{"formula": "H loss from adsorbed CH3OH to give CH3O* and H* on Mo(110) after preadsorption of 2.3 C5H5 per nm²", "case": "A = 1.75 nm²", "xc": "optB88-vdW//rev-vdW-DF2", "remark": "the same calculation in rev-vdW-DF2 missed its lab check on clean surfaces' barriers; the barrier may be too high, as the path starts above the reactants' lowest state; any barrier to entering the layer is left out", "transition-state level on the energy profile, with the gas-phase reactant as zero [eV]": -0.34}
{"formula": "NH3* → NH2* + H* on Ru(0001) precovered with 9.8 CH/nm²", "case": "A = 1.02 nm²", "xc": "optB88-vdW//rev-vdW-DF2", "remark": "the same calculation in rev-vdW-DF2 missed its lab check on clean surfaces' barriers; the barrier may be too high, as the path starts above the reactants' lowest state; any barrier to entering the layer is left out", "transition-state level on the energy profile, with the gas-phase reactant as zero [eV]": 0.28}
{"formula": "HCOOH* → HCOO* + H* on Rh(111) precovered with 4.0 C/nm²", "case": "A = 1.01 nm²", "xc": "rev-vdW-DF2", "remark": "this method missed its lab check on clean surfaces' barriers; any barrier to entering the layer is left out", "transition-state level on the energy profile, with the gas-phase reactant as zero [eV]": -0.12}